Calculated properties

Q: What does r2SCAN+rVV10 give for Ag2CuIBr2 (Cmc21)?
A: The volume per atom is 28.4 A^3/atom.

Q: What does r2SCAN+U+rVV10 give for TlFe2Cl6 (C2)?
A: The E_f is -1.05 eV per atom.

Q: What does DFT (r2SCAN) give for monoclinic Ca4In3Ge4 (C2/m, No. 12)?
A: The N_3d(EF) of Ca in states/(eV·Ca atom) is 0.21, the N_5s(EF) of In in states/(eV·In atom) is 0.15, the N_5p(EF) of In in states/(eV·In atom) is 0.19, the N_4s(EF) of Ge in states/(eV·Ge atom) is 0.045 and the N_4p(EF) of Ge in states/(eV·Ge atom) is 0.16.

Task: estimate the DFT (r2SCAN) result for Sr2MgAu4Al3 (P-4m2).
Answer: volume per atom 21.9 A^3/atom

Task: estimate the DFT (r2SCAN) result for orthorhombic Pd2ZrGe (Cmcm, No. 63).
Answer: mean interband ε″ (800–2500 nm) 24

Task: estimate the DFT (r2SCAN) result for Pb2O(SO4) (C2/m).
Answer: valence-band separation Ev1 − Ev2 0.03 eV

Task: estimate the DFT (r2SCAN) result for Zn6As5 (R-3c).
Answer: Im ε_inter at ħω = 0.5 eV 18, Im ε_inter at ħω = 0.75 eV 9.5, Im ε_inter at ħω = 1 eV 5.9, Im ε_inter at ħω = 1.25 eV 4.4, Im ε_inter at ħω = 1.5 eV 3.5 and Im ε_inter at ħω = 2 eV 4.3

Q: What does DFT (r2SCAN) give for BaHg2F6 (P-31m)?
A: The effective hole mass parallel to the ab plane is 6.8 m0 and the c-axis hole effective mass is 20 m0.

Q: What does r2SCAN+rVV10 shifted to the HSE06 gap give for NbMoS4 (Cmm2)?
A: The refractive index at 589 nm for light polarized along a is 3.40, the refractive index n along [010] at λ = 589 nm is 2.43 and the n (E ∥ c, λ = 589 nm) is 3.20.

Task: estimate the r2SCAN+U result for hexagonal BaSrCo2O6 (P-6m2, No. 187).
Answer: electron band mass 15.00 m0

Q: What does r2SCAN+rVV10 give for monoclinic Na2Ba3PaS6 (C2/m, No. 12)?
A: The VB1–VB2 splitting in the spin channel of the VBM is 2.09 eV and the energy distance to the opposite-spin VBM is 2.15 eV.

Task: estimate the DFT (r2SCAN) result for tetragonal ScZr2Si2 (P4/mbm, No. 127).
Answer: magnetic moment 0.16 μB per atom

Q: What does hybrid DFT (HSE06) give for CsSrTiI6 (P1)?
A: The calculated bandgap energy is 2.36 eV.

Task: estimate the r2SCAN+rVV10 shifted to the HSE06 gap result for Rb2VSe3 (C2/m).
Answer: refractive index n along [010] at λ = 589 nm 2.08, refractive index n at 14° from [100] (λ = 589 nm) 2.32 and refractive index (589 nm, 48° from c) 2.47

Task: estimate the DFT (r2SCAN) result for monoclinic Hf2MnGa2 (C2/m, No. 12).
Answer: max. atomic-sphere spin moment ms 3.34 Bohr magnetons

Q: What does r2SCAN shifted to the HSE06 gap give for rhombohedral NiMn3Cr8S16 (R3m, No. 160)?
A: The ordinary index no at 589 nm (E ⊥ c) is 2.99 and the n (E ∥ c, λ = 589 nm) is 3.45.